DFT results

## orthorhombic AlZn2Pt5(100) surface (space group Pbam), 10.8 Å thick
r2SCAN results
surface energy γ: 1.93 J m-2

## SrCaInN (space group Cmcm), (001) surface, 9.9 Å film
BEEF-vdW results
remark: doubtful: it includes the strain energy of another functional's geometry
surface energy γ: 0.56 J m-2

## CuPtBiS3 (space group P212121), (001) surface, 18.7 Å film
vdW-DF2 results
remark: doubtful: it includes the strain energy of another functional's geometry
surface energy γ: 0.32 J m-2

## monoclinic Ta2Zr3C5(100) surface (space group C2/m), 9.3 Å thick
r2SCAN results
surface energy γ: 4.28 J m-2

## tetragonal CuAgCs2Br6(100) surface (space group I4/mmm), 14.8 Å thick
r2SCAN+SOC results
surface energy γ: 0.17 J m-2

## orthorhombic InMg2Ba6(100) surface (space group Fmmm), 9.1 Å thick
r2SCAN results
surface energy γ: 0.38 J m-2

## tetragonal Zn5Au2Co(100) surface (space group I4/mmm), 7.9 Å thick
HSEsol results
remark: doubtful: it includes the strain energy of another functional's geometry
surface energy γ: 1.31 J m-2

## tetragonal Ga2Ni4Sr(101) surface (space group I4/mcm), 10.5 Å thick
PBEsol results
surface energy γ: 1.40 J m-2

## Sc3MnAl3Si2 (space group P-62m), (10-10) surface, 22.8 Å film
PBEsol results
remark: not the ground state
surface energy γ: 1.71 J m-2

## orthorhombic CrWB(100) surface (space group Immm), 7.6 Å thick
r2SCAN results
surface energy γ: 4.20 J m-2

## Co4NiAl3 (space group R3m), (11-20) surface, 3.9 Å film
r2SCAN results
remark: doubtful
surface energy γ: 1.80 J m-2

## tetragonal Zr6C2N(110) surface (space group P42/mnm), 7.7 Å thick
r2SCAN results
surface energy γ: 2.16 J m-2

## RbScHgBr6 (space group P312), (11-20) surface, 3.5 Å film
HSEsol results
remark: doubtful: it includes the strain energy of another functional's geometry
surface energy γ: 0.11 J m-2

## AgInBi (space group Immm), (001) surface, 17.6 Å film
PBEsol results
surface energy γ: 0.73 J m-2

## orthorhombic Al2NiTi(001) surface (space group Cmcm), 6.2 Å thick
MACE-MPA-0 (machine-learned potential) results
surface energy γ: 1.90 J m-2

## CmCl3 (space group P63/m), (0001) surface, 10.3 Å film
optPBE-vdW results
remark: doubtful: it includes the strain energy of another functional's geometry
surface energy γ: 0.46 J m-2

## Zr2AuAl2 (space group P4/mbm), (100) surface, 16.4 Å film
r2SCAN+SOC results
remark: doubtful: it includes the strain energy of another functional's geometry
surface energy γ: 1.91 J m-2

## hexagonal GaPdSc(11-20) surface (space group P-6m2), 8.7 Å thick
PBEsol results
surface energy γ: 1.69 J m-2

## trigonal Pb6Se5Te(10-10) surface (space group P-3m1), 7.5 Å thick
r2SCAN results
surface energy γ: 0.37 J m-2

## monoclinic TiRbSe2(001) surface (space group C2/c), 11.0 Å thick
GAM results
remark: doubtful: it includes the strain energy of another functional's geometry
surface energy γ: 0.49 J m-2

## aragonite calcium carbonate(001) surface (space group Pnma), 4.0 Å thick
PBEsol results
surface energy γ: 0.60 J m-2
lab value: CaCO3 (R-3c): surface energy = 0.23 J/m² (experimental)

## Sr3Au2Sn (space group P4/mmm), (110) surface, 5.4 Å film
PBEsol results
surface energy γ: 0.56 J m-2

## monoclinic SnAgPd4(100) surface (space group C2/m), 16.8 Å thick
MS-PBEl results
remark: doubtful: it includes the strain energy of another functional's geometry
surface energy γ: 1.42 J m-2

## orthorhombic Ag2GeS2Te(010) surface (space group Imm2), 17.8 Å thick
PBEsol results
surface energy γ: 0.27 J m-2